revPBE gives a (10-10)-oriented film of TaN (tantalum nitride) (≈7 Å thick, Ta → Nb substitution at the outermost Ta sites) an electron work function of 3.9 eV.
PET-OMAD-S (machine-learned potential) gives a (110)-oriented surface of cubic magnesium stannide (film 11.9 angstroms in thickness) a γ_surf of 0.7 J m⁻².